Computed values

| formula | symmetry | theory | remark | alloy formation enthalpy from the C2/m parent compounds Lu$_4$N$_2$S$_2$Se and Lu$_4$N$_2$Te$_2$Se [meV/atom] |
|---|---|---|---|---|
| Lu4N2TeSSe | Cm | HSE06 | doubtful: it includes the strain energy of another functional's geometry | 23.37 |